First-principles data

DFT-r2SCAN run on triclinic BaTa2F12 (space group P1, #1) finished: valence-band separation E_v1 − E_v2 = 0.02 eV